Calculated properties

PtCuTi [P6_3/mmc], at the lattice parameters of TiIrPt by HSE06 -> N(E) within ~0.2 eV of EF 0.624 states/eV per atom
AlBP2 [P-4m2], uniaxial strain ε = -0.5% along [110] by r2SCAN -> calculated direct gap Eg,dir 1.030 eV
GaNiMo [I4mm] by PBEsol -> calculated E_gap 0.00 eV
PtRh2Ru [I4/mmm] by MACE-MPA-0 (machine-learned potential) -> cell volume per atom 14.4 Å³ per atom
L12 InPt3, uniaxial strain ε = +1.2% along [001] by HSE06 -> frequency of the lowest Γ-point optical mode (negative values denote imaginary frequencies) 102.8 1/cm
Mg3Ba3Sb2AsH3 [R3] by N12 (remark: doubtful) -> electron effective mass m* 0.30 m₀
ZnMg3SeTe3 [Pm] by PBEsol -> electron effective mass m* 0.15 m₀
SnMg3SrN4 [Cm] by DD-r2SCANH -> calculated E_gap 2.52 eV